DFT results

* beta-Si3N4 (space group P63/m), B on Si's site next to a vacancy of N, charge -1, spin 1/2, on the N site with 3 Si at a mean 1.73 Å, about Cs symmetry, nucleus: N with 3 Si at 1.71 to 1.78 Å, 1.78 Å from the atom with the most spin: r2SCAN on HSE06 geometries (remark: this charge is never the stable one; in a test radical the isotropic part was over 25% off the all-electron value) isotropic hyperfine parameter A$_{iso}$ of ¹⁴N 16.5 MHz, ¹⁴N dipolar HFCC A$_{dip}$ (A∥ = A$_{iso}$ + 2A_dip) 0.96 MHz
* wurtzite GaN (space group P63mc), Fe on Ga's site next to a vacancy of N, charge +1, spin 5/2, about Cs symmetry, nucleus: N with 1 Fe at 1.94 Å and 3 Ga at 1.95 to 1.96 Å, 1.94 Å from the atom with the most spin: PBEsol on HSE06 geometries isotropic hyperfine parameter A$_{iso}$ of ¹⁴N 4.05 MHz, ¹⁴N dipolar HFCC A$_{dip}$ (A∥ = A$_{iso}$ + 2A_dip) 0.77 MHz, ¹⁴N nuclear quadrupole coupling constant -0.55 MHz, Voronoi atomic spin population ρ 0.211 electrons